Computed values

Task: estimate the HSE06, with r²SCAN's spin-orbit correction and a shift set by hand result for ordered Ge0.125Si0.875 in P-43m, #215 (wavelength: 940, thickness: 800, diameter: 10, bias: 2.8, gap: HSE06, bands: hse06, shift: 0.29) (remark: with an input set by hand).
Answer: theoretical bandgap of the photodiode absorber 1.22 eV

Task: estimate the HSE06, with r²SCAN's spin-orbit correction result for HfSiO4 in I41/amd.
Answer: theoretical bandgap of the photodiode absorber 7.23 eV

Q: What does HSE06, with r²SCAN's spin-orbit correction give for Ge4S6Si in Cc, #9?
A: The theoretical bandgap of the photodiode absorber is 2.16 eV.

Task: estimate the HSE06, without spin-orbit coupling result for B8O in Cm, #8.
Answer: theoretical bandgap of the photodiode absorber 3.15 eV

Task: estimate the HSE06, without spin-orbit coupling result for LiO2Tb in Pnma, #62 (remark: 4f levels left out).
Answer: theoretical bandgap of the photodiode absorber 6.23 eV

Q: What does HSE06, with r²SCAN's spin-orbit correction give for HfMgO3 in R-3, #148 (wavelength: 213, thickness: 1200, diameter: 40, bias: 3, gap: HSE06, bands: semilocal)?
A: The theoretical bandgap of the photodiode absorber is 6.75 eV.

Task: estimate the HSE06, with r²SCAN's spin-orbit correction result for AgC4K3N4S4 in P21/c, #14.
Answer: theoretical bandgap of the photodiode absorber 4.82 eV

Q: What does HSE06, without spin-orbit coupling give for CaAl2O4 in P21 (wavelength: 193, thickness: 2000, diameter: 50, bias: 3, gap: HSE06, bands: semilocal)?
A: The theoretical bandgap of the photodiode absorber is 6.01 eV.

Q: What does HSE06, with r²SCAN's spin-orbit correction give for Cs2Te in Pnma, #62?
A: The theoretical bandgap of the photodiode absorber is 2.67 eV.

Q: What does HSE06, with r²SCAN's spin-orbit correction give for AsLa3S6 in Cmc21, #36?
A: The theoretical bandgap of the photodiode absorber is 2.62 eV.

Q: What does HSE06, without spin-orbit coupling give for CsDyO2 in P63/mmc, #194 (remark: 4f levels left out)?
A: The theoretical bandgap of the photodiode absorber is 4.18 eV.

Task: estimate the HSE06, with r²SCAN's spin-orbit correction result for As3InSe6 in P21/m, #11.
Answer: theoretical bandgap of the photodiode absorber 0.79 eV

Q: What does HSE06, with r²SCAN's spin-orbit correction give for MoN4Zn3 in Pmn21, #31?
A: The theoretical bandgap of the photodiode absorber is 3.28 eV.

Task: estimate the HSE06, with r²SCAN's spin-orbit correction result for BaClO2Sb in Cmcm, #63.
Answer: theoretical bandgap of the photodiode absorber 3.99 eV